B2GP-PLYP-D3(BJ)//ωB97X-D3(BJ) run on gas-phase ion-pair formation e⁻ + IrCp(C2H4)(CO) → IrCp(CO)⁻ + C2H4⁺ + e⁻ (remark: not checked against measurements) finished: thermochemical threshold at 0 K = 11.35 eV
PBEsol run on (Sc, P)-codoped t-Hf0.5Zr0.5O2 (P42/nmc) with dopants on 3.12% and 3.12% of cation sites, respectively, stress-free, Hf15Zr15ScPO64 SQS supercell, one configuration (remark: the same calculation in r2SCAN+rVV10 missed its lab check; functionals disagree widely) finished: average clamped static dielectric constant = 52.3, smallest principal static relative permittivity, strain-clamped = 24.0, intermediate principal low-frequency dielectric constant at constant strain, ionic plus electronic = 61.3, highest principal static k value at fixed strain = 71.7
r²SCAN+rVV10 run on β-Si3N4(0001) with 6.0 NH2 and 6.0 NH per nm², band of the antisymmetric N-H stretch of weakly hydrogen-bonded NH2 bonded to Si (one mode per cell) at the reacting site after the step N-H* + HfCp(NMe2)3 → N-Hf(C5H5)(NMe2)2* + HNMe2, 1.5 nm² cell (remark: the product may have lower forms) finished: average length of the stretching bonds = 1.011 Å, longitudinal Cartesian force constant between the bonded atoms = 41.9 eV/Å², HB length (H...N) = 2.28 Å
HSE06 + transition-state theory with r²SCAN prefactors run on a-InGaZnO4 containing one V_O (cooling rate = 270 K/ps), 168-atom model no. 1 (remark: a learned potential made the glass; not checked against measurements; the highest saddle's energy is only estimated; corrected for the glass's own relaxation) finished: log10 diffusion coefficient (cm²/s) of the defect with charge +2 at T = 100 °C = -22.2, log10 diffusion coefficient (cm²/s) of the defect with charge +2 at T = 200 °C = -17.5, log10 diffusion coefficient (cm²/s) of the defect with charge +2 at T = 300 °C = -14.5, log10 diffusion coefficient (cm²/s) of the defect with charge +2 at T = 400 °C = -12.4
r²SCAN+rVV10 run on amorphous TiO2 with 4.1 OH per 100 Å² of surface, reaction O-H* + Ru(EtCp)2 → O-Ru(EtCp)* + EtCpH (Ru(EtCp)2 = bis(ethylcyclopentadienyl)ruthenium) at a full inhibitor layer of butanethiol (bound by BuSH + OH* → C4H9S* + H2O; 2.7 per nm²), 1.46 nm² surface unit cell (remark: not checked against measurements; an unconfirmed saddle; one patch of a glass that a learned potential made) finished: apparent barrier (transition state vs. separated reactants) = 1.57 eV, activation barrier from the adsorbed state = 2.41 eV, shift of the transition-state energy by the inhibitor, inhibited less uninhibited surface, each at its best site = 1.17 eV
LDA on r²SCAN+rVV10 geometries run on unsupported 5-cation-layer (111) slab cleaved from ferroelectric o-ZrO2 (Pca21), c as the polar axis, uptake of 1 HF per surface in a 46 Å² cell (remark: not checked against measurements; includes the effect of the field from its faces' net charge; it may have no barrier to the lower form; only metastable) finished: surface excess energy per unit area relative to the parent crystal and gaseous HF at 0 K, averaged over both sides = 0.728 J m-2, E_rel w.r.t. monoclinic P21/c bulk and HF(g) at 0 K = 248.0 meV per cation, total-energy change on adsorption per HF added to the pristine slab (negative if stabilizing) = -2.302 eV
r²SCAN+rVV10 run on unsupported 4-cation-layer (001) slab cleaved from ferroelectric o-Hf0.5Zr0.5O2 (Pca21), [001] polar axis, Hf and Zr on alternating atomic planes, coverage per 26 Å² of 1 OH⁻ (positive face) and 1 H⁺ (negative face) (remark: not checked against measurements) finished: percent change in the distance between cation planes 1 and 2 with respect to the bulk (counting from the positively polarized surface) = -4.1 %, percent change in the distance between cation planes 2 and 3 with respect to the bulk (counting from the positively polarized surface) = 0.1 %, percent change in the distance between cation planes 3 and 4 with respect to the bulk (counting from the positively polarized surface) = -1.7 %
RPBE run on pseudomorphic Zr on bare TiN(111), ending in Ti (remark: the same calculation in r2SCAN+rVV10 missed its lab check on wetting; the slab's magnetism may be an artefact; a layer relaxed to another structure in this method) finished: layer 1 addition energy per atom, relative to the equilibrium bulk metal (negative: wets) = -0.11 eV, energy cost per atom of growing monolayer 2 from strain-free bulk metal = 0.19 eV, difference in surface energy between the 1 ML-covered and clean substrate, film atoms referenced to the bulk metal = -0.23 J m-2, adsorption energy per atom of the first monolayer, free-atom reference (positive = exothermic) = 5.77 eV